Calculated properties

α-cristobalite SiO₂(101) with 4.9 Q³ silanols/nm², Sb atom (in C6H18ClGaSbSi2; bonded to Ga and 2 Si) of the adsorbed product of the step O-GaCl2* + Sb(SiMe3)3 → O-GaCl(Sb(SiMe3)2)* + SiMe3Cl (earlier: GaCl3 monomer binds at O-H and loses Cl as HCl), at a coverage of 0.61/nm²; r2SCAN on r2SCAN+rVV10 geometries (remark: the product may have lower forms; less sure, as electrons probably drifted into a level that the hole pulls down); Q_Bader of Sb (final state, incl. core-hole charge): -0.61 e; screening electrons gained by the adsorbate with the core hole (Bader count, which overstates charge transfer): 0.15
Rh (space group Fm-3m), Sb migration by the vacancy mechanism, on Rh's site, paired with a vacancy of Rh; DFT-r2SCAN; Q_Bader(Sb), lowest-energy state: 0.67 e; magnetic moment of the antimony atom in the minimum-energy configuration: 0 μB; relaxation volume in the lowest-energy state: 0.5 Å3; nearest antimony-rhodium separation in the lowest-energy state: 2.66 Å